{"compound": "orthorhombic TiGe2(111)/orthorhombic K2Se3(110) stack", "method": "r2SCAN+rVV10", "closest atomic contact across the interface [Å]": 2.35, "interface dipole [eV]": 0.51}
{"compound": "H as an interstitial at the interface of In0.5Al0.5As on In0.5Ga0.5As(001)", "system": "1.44×10¹⁴ per cm²", "method": "DFT-HSE06", "interstitial energy in the In0.5Ga0.5As interior with respect to the main interface site [eV]": -0.02, "interstitial site energy at the interface, referenced to the main interface site [eV]": 0.00, "interstitial energy in the In0.5Al0.5As interior with respect to the main interface site [eV]": 0.24}
{"compound": "WSTe/WSSe bilayer", "method": "r2SCAN+rVV10 with HSE06 band edges", "remark": "this method failed a lab check: barrier for holes", "valence band step from WSTe to WSSe [eV]": -0.576}
{"compound": "interface between Ir3W and ZrO2", "method": "r2SCAN with HSE06 band edges", "remark": "a learned potential made the glass; doubtful", "Schottky barrier Φp [eV]": 3.292}
{"compound": "Co substituting for Ni at the type-B NiSi2(111)/Si(111) interface", "system": "1.95×10¹⁴ cm⁻²", "method": "DFT-r2SCAN", "remark": "an idealized interface; this method failed its lab check", "interstitial site energy in the bulk-like region of Si, referenced to the main interfacial site [eV]": 2.43, "E(Ni site, 2nd NiSi2 atomic layer) − E(main interface site) [eV]": 0.00, "energy at the Ni site in bulk NiSi2 relative to the main interface site [eV]": -0.77}
{"compound": "tetragonal TaO2(110)/cubic MgS(100) stack", "method": "r2SCAN+rVV10", "closest atomic contact across the interface [Å]": 1.97, "interface dipole [eV]": 1.11}
{"compound": "WSSe/PtSSe bilayer", "method": "r2SCAN+rVV10 with HSE06 band edges", "remark": "this method failed a lab check: barrier for holes", "valence band step from WSSe to PtSSe [eV]": -0.744}
{"compound": "junction between InAs and AlSb0.5As0.5, pseudomorphic on GaSb(001)", "method": "HSE06+SOC", "conduction band step from InAs to AlSb0.5As0.5 [eV]": 1.073, "valence band step from AlSb0.5As0.5 to InAs [eV]": -0.016, "calculated bandgap of InAs [eV]": 0.263, "calculated bandgap of AlSb0.5As0.5 [eV]": 1.320}
{"compound": "Al in place of Ga at the interface of Pd(001) on GaAs(001)", "system": "1.56×10¹⁴ per cm²", "method": "DFT-r2SCAN", "remark": "an idealized interface; this method failed its lab check on Si and Ge", "energy at the Ga site in bulk GaAs relative to the main interface site [eV]": 0.16, "energy at the Ga site in the seventh atomic layer of GaAs relative to the main interface site [eV]": 0.16, "E(Ga site, GaAs atomic layer 3) − E(main interface site) [eV]": 0.17, "E(Ga site, 1st atomic layer of GaAs) − E(main interface site) [eV]": 0.00}
{"compound": "orthorhombic LaRh(010)/cubic PtP2(100) stack", "method": "r2SCAN+rVV10", "closest atomic contact across the interface [Å]": 2.38, "interface dipole [eV]": -2.68}
{"compound": "cubic Ir(100) contact to cubic HfPdSn(100)", "method": "r2SCAN+rVV10 with HSE06 band edges", "remark": "this method failed a lab check: a barrier's change between two metals on one substrate", "Schottky barrier Φn [eV]": 0.46, "Schottky barrier Φp [eV]": 0.13}
{"compound": "Hf(0001)/N-terminated δ-MoN-type MoN(11−20)", "method": "r2SCAN+rVV10", "remark": "this method failed its lab check", "ideal work of separation [J/m2]": 5.02, "adhesion energy Wad (capped at twice the metal's surface energy) [J/m2]": 4.33, "contact angle [deg]": 0}
{"compound": "hexagonal Ta3AlC2(0001)/cubic NbRh3(111) stack", "method": "r2SCAN+rVV10", "ideal work of separation [J/m2]": 5.63, "closest atomic contact across the interface [Å]": 2.48, "contact potential difference Φ(Ta3AlC2) − Φ(NbRh3) [eV]": -0.01}
{"compound": "trigonal TiSe2(0001)/monoclinic ZnSiO3(010) stack", "method": "r2SCAN+rVV10", "closest atomic contact across the interface [Å]": 2.75, "interface dipole [eV]": -0.42}
{"compound": "PbI2/arsenene bilayer", "method": "r2SCAN+rVV10 with HSE06 band edges", "remark": "this method failed a lab check: barrier for holes", "valence band step from PbI2 to arsenene [eV]": 1.111}
{"compound": "W contact to BeTe(110)", "method": "DFT-r2SCAN", "energy per unit interface area [J/m2]": 2.22}